DFT results

Formula	System	Method	Remark	Average bond length for the stretching mode [Å]	Cartesian force constant of the bonded pair projected onto the bond axis [eV/Å²]
α-cristobalite SiO2(101) surface with 4.9 single silanol groups per nm²	band of the symmetric C-H stretch of CH3 bonded to O (2 modes per cell) at the reacting site after the step O-Hf(OMe)3* + H2O → O-Hf(OH)(OMe)2* + MeOH (earlier: Hf(OMe)4 monomer binds at O-H and loses OMe as MeOH), computational cell 1.6 nm² in area	r2SCAN+rVV10	the product may have lower forms	1.095	29.1
NH2/NH-terminated β-Si3N4(0001) (6.0 NH2 nm⁻², 6.0 NH nm⁻²)	band of the Si-N stretch of NH2 bonded to Si (mixed with the motion of the slab's own bonds; 4 modes per cell) at the reacting site before the step Ru(chd)(CO)3 → Ru(chd)(CO)2* + CO (chd = 1,3-cyclohexadiene), computational cell 1.5 nm² in area	r2SCAN+rVV10	-	1.728	20.2